Simulation summary

crystal; space group; system; method; remark; substitution energy [eV]
SiC4; R3m; N substituting for C (site 8 of 8), 1 in 32; DFT-PBEsol; doubtful: it includes the strain energy of another functional's geometry; -1.25